Within r2SCAN+SOC, NaLuTe2 (P6_3/mmc, No. 194) is found to have a formation energy from the elements of -1.5 eV atom⁻¹.
Within HSE06, K3Ba6Bi2SbO3 (C2/m) is found to have a formation energy from the elements of -1.6 eV atom⁻¹.
Ti2Ta3Hf3 (Immm, No. 71) was studied in SG4, where its formation energy from the elements equals 0.2 eV atom⁻¹.
Within r2SCAN+SOC, SrMg2Hg6 (Immm, No. 71) (remark: doubtful: it includes the strain energy of another functional's geometry) is found to have a formation energy from the elements of -0.3 eV atom⁻¹.